{"formula": "PtGaGe", "sg": "#216", "xc": "GGA-PBEsol", "c44 [GPa]": 29.55, "Poisson's ratio ν_H in the Hill approximation": 0.410, "polycrystalline longitudinal elastic wave velocity v_l [km/s]": 3.942, "shear sound speed (polycrystalline) [km/s]": 1.540, "Debye temperature from elastic constants [K]": 199.8}